Simulation summary

When a sheet of vulcanite CuTe in Pmmn (1 layer) is calculated with r2SCAN+D3(BJ), the formation energy from the elements is 0.04 eV atom⁻¹.
We ran r2SCAN on the (11-20) surface of delafossite CuInO2 in R-3m (8.4 Å film) and found that its computed lowest direct bandgap is 0.459 eV.
We ran PBE on the (001) surface of LaNbO4 in I41/a (8.6 Å film) (remark: doubtful: it includes the strain energy of another functional's geometry) and found that its E_surf is 0.60 J/m^2.
When TiSiO4 (titanium orthosilicate) in No. 44 is calculated with LAK, the computed lowest direct bandgap is 4.609 eV.
We ran LDA on a sheet of FeCl2 (ferrous chloride) in No. 166 (layer number N = 1) and found that its density of states N(E) averaged over approximately E_F ± 0.2 eV is 0.822 states/eV per atom, its spin polarisation in the vicinity of the Fermi level is -100 % and its maximum site-projected spin moment is 3.389 Bohr magnetons.
We ran optB88-vdW on a neutral Te vacancy (next to 3 Sb) in GeSb2Se2Te2 in R3m (28-atom cell, from the pure elements) and found that its ΔE_f is 1.48 eV.
We ran LDA on HgCdAsI in No. 160 (remark: doubtful: the cell is unstable against strain in DFT) and found that its stiffness matrix element C11 is 50.85 GPa, its stiffness matrix element C12 is 62.98 GPa, its stiffness matrix element C13 is 10.85 GPa, its stiffness matrix element C33 is 33.89 GPa and its stiffness matrix element C44 is 1.24 GPa.
We ran PBE on the (110) surface plane of bcc niobium (4.7 Å thin film) and found that its E_surf is 2.11 J/m^2. Measurements on Nb (Im-3m) find a mean surface energy of 2.1 J/m² (high temperature, printed temperature unit doubtful).
We ran r2SCAN on Y2Sc2Si3 (yttrium scandium silicide) in No. 187 and found that its wavenumber of the lowest-lying optical phonon at the Brillouin zone centre (negative if imaginary) is 44.91 cm^-1.
We ran r2SCAN on an Au atom occupying a Pt lattice site (Au_Pt) in Cs2PtC2 (cesium platinum carbide) in No. 164 (1 in every 6 substituted) (remark: doubtful) and found that its substitution energy E_sub is 1.24 eV.
We ran MACE-MPA-0 (machine-learned potential) on ZrHfGe2O8 in No. 119 and found that its compression modulus is 194 GPa.
We ran PBEsol on a (101) film of BaCu2As2 (about 8 Å thick (on the ordered crystal's own axes), with Sb for the outermost As) (remark: doubtful) and found that its work function Φ is 4.64 eV.
When RuCoIrNiSi8 in Pmm2 is calculated with PBE (remark: doubtful: it includes the strain energy of another functional's geometry), the formation energy from the elements is -0.39 eV atom⁻¹.
When YGaO3 in R3c is calculated with MACE-MPA-0 (machine-learned potential), the volume per atom is 11.8 Å3/atom.
We ran PBE+D3 on the (001) surface plane of ZnAs (zinc monoarsenide) in No. 61 (7.6 Å thin film) and found that its electron affinity χ is 3.90 eV.
We ran r2SCAN+D3(BJ) on a sheet of HfZr2Se6 in R-3 (3 layers) and found that its E_vac − E_VBM is 5.92 eV.